1. Al substituting for Ge at the NiGe(010)/Ge(001) interface, 0.78×10¹⁴ per cm²: DFT-r2SCAN (remark: the Fermi level reaches a band edge; an idealized interface; this method failed its lab check) ΔφBn, doped minus clean interface 0.00 eV
2. Al substituting for Si at the WSi2(110)/Si(111) interface, 0.49×10¹⁴ per cm²: DFT-r2SCAN (remark: an idealized interface; this method failed its lab check) ΔφBn, doped minus clean interface 0.06 eV
3. H as an interstitial at the interface of CoSi2(111) on Si(111), type A, 1.95×10¹⁴ per cm²: DFT-HSE06 (remark: an idealized interface; the same calculation in r2SCAN failed its lab check) ΔφBn, doped minus clean interface 0.06 eV
4. Sb substituting for Ge at the NiGe(212)/Ge(001) interface, 1.55×10¹⁴ per cm²: DFT-r2SCAN (remark: the Fermi level reaches a band edge; an idealized interface; this method failed its lab check) ΔφBn, doped minus clean interface -0.10 eV
5. C54-TiSi2(311) contact on Si(111) with As_Si at the interface, 0.43×10¹⁴ per cm²: DFT-r2SCAN (remark: an idealized interface; this method failed its lab check) ΔφBn, doped minus clean interface 0.00 eV
6. cobalt replacing titanium at the interface of C54 TiSi2(010) on Si(001), 1.35×10¹⁴ per cm²: DFT-HSE06 (remark: another sort of site lies lower; an idealized interface; the same calculation in r2SCAN failed its lab check) ΔφBn, doped minus clean interface 0.15 eV
7. As_Si substitutional impurity at the TiN(001)∥Si(001) interface, 0.67×10¹⁴ per cm²: DFT-r2SCAN (remark: an idealized interface; this method failed its lab check) ΔφBn, doped minus clean interface -0.12 eV
8. N in place of Ge or Si at the interface of PtSi(110) on Si0.5Ge0.5(111), 1.25×10¹⁴ per cm²: DFT-r2SCAN (remark: another sort of site lies lower; the Fermi level reaches a band edge; an idealized interface; this method failed its lab check) ΔφBn, doped minus clean interface -0.02 eV
9. Pt substituting for Au at the Au(001)/GaAs(001) interface, 1.56×10¹⁴ per cm²: DFT-HSE06 (remark: a coarse k-mesh; an idealized interface; the same calculation in r2SCAN failed its lab check on Si and Ge) ΔφBn, doped minus clean interface 0.05 eV
10. As in place of Si at the interface of NiSi(212) on Si(001), 0.56×10¹⁴ per cm²: DFT-r2SCAN (remark: a nearly equal site gives another shift; an idealized interface; this method failed its lab check) ΔφBn, doped minus clean interface -0.10 eV
11. S substituting for Si at the NiSi(100)/Si(111) interface, 0.65×10¹⁴ per cm²: DFT-r2SCAN (remark: an idealized interface; this method failed its lab check) ΔφBn, doped minus clean interface -0.01 eV
12. Cl as an interstitial at the interface of TiGe2(010) on Ge(001), 1.24×10¹⁴ per cm²: DFT-r2SCAN (remark: another sort of site lies lower; the Fermi level reaches a band edge; an idealized interface; this method failed its lab check) ΔφBn, doped minus clean interface -0.02 eV
13. Sn substituting for Si at the NiSi(100)/Si(111) interface, 1.3×10¹⁴ per cm²: DFT-HSE06 (remark: an idealized interface; the same calculation in r2SCAN failed its lab check) ΔφBn, doped minus clean interface -0.06 eV
14. Sc_Ni substitutional defect at the interface between NiGe(101) and Ge(111), 1.79×10¹⁴ per cm²: DFT-HSE06 (remark: another sort of site lies lower; a nearly equal site gives another shift; a coarse k-mesh; a lone dopant may differ; an idealized interface; the same calculation in r2SCAN failed its lab check) ΔφBn, doped minus clean interface 0.11 eV
15. sulfur substituting for phosphorus at the Au(001)/InP(001) interface, 0.72×10¹⁴ per cm²: DFT-r2SCAN (remark: an idealized interface; this method failed its lab check on Si and Ge) ΔφBn, doped minus clean interface -0.16 eV
16. Ge substituting for Si at the TiSi(001)/Si(111) interface, 0.49×10¹⁴ per cm²: DFT-r2SCAN (remark: an idealized interface; this method failed its lab check) ΔφBn, doped minus clean interface 0.00 eV
17. Si in place of Ga at the interface of Pt(001) on GaN(0001), 1.42×10¹⁴ per cm²: DFT-HSE06 (remark: a nearly equal site gives another shift; a coarse k-mesh; a lone dopant may differ; an idealized interface; the same calculation in r2SCAN failed its lab check on Si and Ge) ΔφBn, doped minus clean interface -0.79 eV
18. Ti_Ni at the NiGe(001)/Ge(001) interface, 1.03×10¹⁴ per cm²: DFT-r2SCAN (remark: the Fermi level reaches a band edge; an idealized interface; this method failed its lab check) ΔφBn, doped minus clean interface -0.02 eV
19. Bi in place of Si at the interface of CoSi2(001) on Si(001), sevenfold, 1.69×10¹⁴ per cm²: DFT-r2SCAN (remark: an idealized interface; this method failed its lab check) ΔφBn, doped minus clean interface -0.43 eV
20. Y_Co at the 7-fold CoSi2(001)/Si(001) interface, 1.69×10¹⁴ per cm²: DFT-HSE06 (remark: another sort of site lies lower; a lone dopant may differ; an idealized interface; the same calculation in r2SCAN failed its lab check) ΔφBn, doped minus clean interface -0.42 eV
21. type-A CoSi2(111)/Si(111) interface with B substituted for Si, 0.65×10¹⁴ per cm²: DFT-r2SCAN (remark: another sort of site lies lower; a nearly equal site gives another shift; the Fermi level reaches a band edge; an idealized interface; this method failed its lab check) ΔφBn, doped minus clean interface 0.20 eV
22. interstitial H at the NiGe(001)/Ge(001) interface, 1.03×10¹⁴ per cm²: DFT-HSE06 (remark: the Fermi level reaches a band edge; a coarse k-mesh; an idealized interface; the same calculation in r2SCAN failed its lab check) ΔφBn, doped minus clean interface -0.01 eV
23. Te in place of Si at the interface of C54-TiSi2(311) on Si(111), 1.3×10¹⁴ per cm²: DFT-HSE06 (remark: an idealized interface; the same calculation in r2SCAN failed its lab check) ΔφBn, doped minus clean interface -0.18 eV
24. B in place of Si at the interface of ScSi(010) on Si(001), 1.69×10¹⁴ per cm²: DFT-r2SCAN (remark: another sort of site lies lower; a nearly equal site gives another shift; the Fermi level reaches a band edge; a lone dopant may differ; an idealized interface; this method failed its lab check) ΔφBn, doped minus clean interface 0.10 eV
25. Pt_Mo substitutional defect at the interface between MoSi2(001) and Si(110), 1.59×10¹⁴ per cm²: DFT-r2SCAN (remark: a lone dopant may differ; an idealized interface; this method failed its lab check) ΔφBn, doped minus clean interface 0.02 eV
26. O interstitial defect at the TiSi2 (C54)(010) / Si(001) interface, 0.67×10¹⁴ per cm²: DFT-r2SCAN (remark: an idealized interface; this method failed its lab check) ΔφBn, doped minus clean interface 0.00 eV
27. Se in place of As at the interface of Ag(110) on GaAs(110), 2.2×10¹⁴ per cm²: DFT-r2SCAN (remark: a lone dopant may differ; an idealized interface; this method failed its lab check on Si and Ge) ΔφBn, doped minus clean interface -0.02 eV
28. type-A CoSi2(111)/Si(111) interface with S substituted for Si, 1.95×10¹⁴ per cm²: DFT-r2SCAN (remark: a nearly equal site gives another shift; a lone dopant may differ; an idealized interface; this method failed its lab check) ΔφBn, doped minus clean interface 0.13 eV
29. Hf in place of Ga at the interface of Au(001) on β-Ga2O3(100), 0.71×10¹⁴ per cm²: DFT-r2SCAN (remark: the Fermi level reaches a band edge; an idealized interface; this method failed its lab check on Si and Ge) ΔφBn, doped minus clean interface -0.10 eV
30. interstitial hydrogen impurity at the interface between Pt(110) and β-Ga2O3(100), 0.94×10¹⁴ per cm²: DFT-r2SCAN (remark: an idealized interface; this method failed its lab check on Si and Ge) ΔφBn, doped minus clean interface -0.20 eV
31. Mo_Co at the CoSi2(110)/Si(110) interface, 1.59×10¹⁴ per cm²: DFT-HSE06 (remark: another sort of site lies lower; an idealized interface; the same calculation in r2SCAN failed its lab check) ΔφBn, doped minus clean interface -0.06 eV
32. N_Si substitutional impurity at the NiSi2(110)∥Si(110) interface, 1.59×10¹⁴ per cm²: DFT-HSE06 (remark: another sort of site lies lower; a coarse k-mesh; a lone dopant may differ; an idealized interface; the same calculation in r2SCAN failed its lab check) ΔφBn, doped minus clean interface 0.19 eV